- (100) tetragonal Ir2Si2U surface (space group No. 129), 4.1 Å thick film: PBEsol+SOC (remark: not the ground state) magnetization M 0.27 μB/atom
- tetragonal Ga2Ru2Sc (space group No. 127), neutral Sc vacancy, 30-site supercell: DFT (r2SCAN) density of electronic states g(E) within roughly 0.4 eV on either side of the Fermi level 0.409 states/eV per atom
- (100) orthorhombic BeSSe2Zn2 surface (space group No. 44), 5.7 Å thick film: DFT (r2SCAN) EA 3.69 eV
- tolovkite (IrSSb) (space group No. 198), (001) face, 6.0 Å thick film: HISS ionization potential (IP) 5.54 eV